DFT results

Within ωB97M-V/C-PCM//B3LYP-D4, the aqueous cleavage of the Si-N bond of SiCl(OH)2-NHSiH3 (a cluster model of nitride with leftover Cl) by HF with H3PO4 (1 M pre-complexed etchant, +3 explicit H2O, associative route, alternative to the lowest route found) (remark: this method missed its lab check; ωB97M-V's Si-N barriers are far below those from measured etch rates) is found to have a ΔG‡ at 25 °C (maximum rise in G from the reactants or any prior minimum) of 52.1 kJ/mol.